## ZnBaO2 (#152), -1% [0001] uniaxial strain
WC results
CBM effective mass: 0.35 m₀

## SO2 (Aea2), at 0.5 GPa
evGW@r2SCAN results
calculated smallest valence-to-conduction band gap at the same k-point: 8.610 eV

## C2H4Sb4 (#9), at 1.5 GPa
HSE06+D3(BJ) results
calculated smallest valence-to-conduction band gap at the same k-point: 0.882 eV

## W4Ge3Si5 (#8)
PET-MAD-S 1.6 (machine-learned potential) results
formation enthalpy: -0.12 eV/atom

## Hf3Ru2Ni (I4/mmm), I4/mmm order with 56% unlike pairs
DFT (r2SCAN) results
density of states N(E) averaged over approximately EF ± 0.4 eV: 0.559 states/eV per atom
energy relative to the P4/mmm ordering: 7.798 meV per atom

## USi3 (#221)
r2SCAN-L results
density of states N(E) averaged over approximately EF ± 0.2 eV: 0.761 states/eV per atom
mean Fermi speed: 4.032 10⁵ m/s

## AlCuPtY3Mg3 (#174)
MACE-MPA-0 (machine-learned potential) results
elastic stiffness c44: 48.46 GPa
VRH Poisson's ratio: 0.306
longitudinal wave speed cL in a polycrystal: 4.359 km/s
transverse wave speed cT in a polycrystalline solid: 2.305 km/s
elastic Debye temperature θD: 272.1 K

## CoTaSe5 (#63), constrained to the TaCoTe5 lattice
r2SCAN+rVV10 results
near-EF spin polarization: -45.10 %
largest on-site spin moment: 1.760 μB

## Au8V3Ta (#71)
SevenNet-0 (machine-learned potential) results
formation enthalpy: 0.02 eV/atom

## Pd2AuIn (P4/mmm)
MACE-MPA-0 (machine-learned potential) results
arithmetic mean of the Voigt and Reuss shear moduli: 45.13 GPa
polycrystalline Young's modulus (Hill): 121.6 GPa
elastic stiffness c11: 185.2 GPa
elastic stiffness c12: 99.85 GPa
elastic stiffness c13: 117.5 GPa
elastic stiffness c33: 158.4 GPa

## Co2IrZr3 (#164), constrained to the Ti3IrCo2 lattice
DFT (r2SCAN) results
density of states N(E) averaged over approximately EF ± 0.4 eV: 0.550 states/eV per atom
near-EF spin polarization: 31.27 %
largest on-site spin moment: 1.317 μB

## tetragonal AgTmTe2
r2SCAN+SOC results
net magnetization: 0.44 μB per atom

## HfSTe (#39), strained +6.75% in shear between [001] and [010]
HSE06+D3(BJ) results
calculated band-gap energy: 0.00 eV

## In2Au6Ag (#12)
BLYP results
calculated band-gap energy: 0.00 eV

## Al2MgGeN4 (#121)
RPA@r2SCAN results
formation enthalpy: -1.13 eV/atom

## BaMgAsH (P4/nmm)
PBEsol+D3 results
lowest zone-center optical phonon frequency (negative if imaginary): 81.50 cm^-1